- Ni2Si contact to InAlP2 (110): r²SCAN with HSE06 band edges (remark: this method failed a lab check: a barrier's change between two contacts on one III–V crystal; this method failed a lab check: a barrier's change between two nitrides or other such compounds on Si or Ge) n-SBH 1.08 eV, p-SBH 1.15 eV
- ZrSiO4 (100) (I41/amd) covered by RuO2 (110) (P42/mnm): r²SCAN+rVV10 with HSE06 band edges (remark: this method failed a lab check: a barrier's change between two metals on one substrate) n-SBH 3.50 eV, p-SBH 2.99 eV
- SrNiF6 (11-20) (R-3m) covered by Al (110) (Fm-3m): r²SCAN+rVV10 with HSE06 band edges (remark: this method failed a lab check: a barrier's change between two metals on one substrate) n-SBH 0.491 eV, p-SBH 3.34 eV
- GdGaO3 (001) (Pnma) covered by TaN (100) (Fm-3m): r²SCAN+rVV10 with HSE06 band edges (remark: this method failed a lab check: a barrier's change between two metals on one substrate; 4f levels left out) n-SBH 1.34 eV, p-SBH 4.48 eV
- Sc (0001) bonded to KMgF3 (110) (cubic perovskite structure): r²SCAN+rVV10 with HSE06 band edges n-SBH 2.32 eV
- Zn contact to InAs (110): r²SCAN with HSE06 band edges (remark: this method failed a lab check: a barrier's change between two contacts on one III–V crystal; this method failed a lab check: a barrier's change between two nitrides or other such compounds on Si or Ge) n-SBH -0.238 eV, p-SBH 0.487 eV
- P6/mmm ZrB2(10-11) on P21/c ZrO2(11-1): r²SCAN+rVV10 with HSE06 band edges (remark: this method failed a lab check: a barrier's change between two metals on one substrate) n-SBH 1.66 eV, p-SBH 3.55 eV
- Sc (0001) bonded to CaF2 (110) (fluorite structure): r²SCAN+rVV10 with HSE06 band edges n-SBH 2.00 eV
- Li2Te (111) (Fm-3m) covered by Ru (0001) (P63/mmc): r²SCAN+rVV10 with HSE06 band edges (remark: this method failed a lab check: a barrier's change between two metals on one substrate) n-SBH 0.625 eV, p-SBH 2.29 eV
- CdO (100) (Fm-3m) covered by Ir (111) (Fm-3m), fit 2: r²SCAN+rVV10 with HSE06 band edges (remark: this method failed a lab check: a barrier's change between two metals on one substrate) n-SBH -0.779 eV, p-SBH 1.66 eV
- Ru2Si contact to In2AsP (110): r²SCAN with HSE06 band edges (remark: this method failed a lab check: a barrier's change between two contacts on one III–V crystal; this method failed a lab check: a barrier's change between two nitrides or other such compounds on Si or Ge) n-SBH -0.160 eV, p-SBH 0.911 eV
- AlGaN2 (010) (Pmc21) [wurtzite (10-10)] covered by ZrSiS (001) (P4/nmm): r²SCAN+rVV10 with HSE06 band edges (remark: this method failed a lab check: a barrier's change between two metals on one substrate) n-SBH 1.91 eV, p-SBH 2.47 eV
- Ca on Ge(001): r²SCAN with HSE06 band edges n-SBH 0.227 eV, p-SBH 0.425 eV
- Fm-3m Al(111) on F-43m AlSb(110): r²SCAN+rVV10 with HSE06 band edges (remark: this method failed a lab check: a barrier's change between two metals on one substrate) n-SBH 0.921 eV, p-SBH 0.633 eV
- Al contact to InAs (110): r²SCAN with HSE06 band edges (remark: this method failed a lab check: a barrier's change between two contacts on one III–V crystal; this method failed a lab check: a barrier's change between two nitrides or other such compounds on Si or Ge) n-SBH -0.486 eV, p-SBH 0.735 eV [experiment: Al on InAs: Schottky barrier for holes = 0.38 eV ((110) face, 80 K, p-type, atomically clean or etched surface)]
- R-3m PtCoO2(11-20) on P42/mnm ZnSb2O6(100): r²SCAN+rVV10 with HSE06 band edges (remark: this method failed a lab check: a barrier's change between two metals on one substrate) n-SBH 0.321 eV, p-SBH 2.49 eV
- Cd contact to CdS (000-1): r²SCAN with HSE06 band edges (remark: this method failed a lab check: a barrier's change between two contacts on one III–V crystal; this method failed a lab check: a barrier's change between two nitrides or other such compounds on Si or Ge) n-SBH 0.434 eV, p-SBH 1.73 eV
- Pm-3m TiRu(100) on P42/mnm MgSb2O6(100): r²SCAN+rVV10 with HSE06 band edges (remark: this method failed a lab check: a barrier's change between two metals on one substrate) n-SBH -0.230 eV, p-SBH 3.50 eV
- SrO (100) (Fm-3m) covered by HoTl (100) (Pm-3m): r²SCAN+rVV10 with HSE06 band edges (remark: this method failed a lab check: a barrier's change between two metals on one substrate; 4f levels left out) n-SBH -0.214 eV, p-SBH 4.99 eV
- BaZrO3 (100) (Pm-3m) covered by W (110) (Im-3m), fit 2: r²SCAN+rVV10 with HSE06 band edges (remark: this method failed a lab check: a barrier's change between two metals on one substrate) n-SBH 1.18 eV, p-SBH 3.50 eV
- NbS2 contact to 1L-SnSe: r²SCAN+rVV10 with HSE06 band edges (remark: this method failed a lab check: a barrier's change between two contacts, against spectra) n-SBH 1.54 eV, p-SBH 0.00588 eV
- MgF2 (100) (P42/mnm) covered by MoB (001) (I41/amd): r²SCAN+rVV10 with HSE06 band edges (remark: this method failed a lab check: a barrier's change between two metals on one substrate) n-SBH 2.93 eV, p-SBH 6.71 eV
- ScPO4 (110) (I41/amd) covered by Au (100) (Fm-3m): r²SCAN+rVV10 with HSE06 band edges (remark: this method failed a lab check: a barrier's change between two metals on one substrate) n-SBH 2.11 eV, p-SBH 4.60 eV
- ZnSe (110) (F-43m) covered by Pt (110) (Fm-3m): r²SCAN+rVV10 with HSE06 band edges (remark: this method failed a lab check: a barrier's change between two metals on one substrate) n-SBH 1.22 eV, p-SBH 1.12 eV [experiment: Pt on ZnSe: Schottky barrier for electrons = 1.4 eV]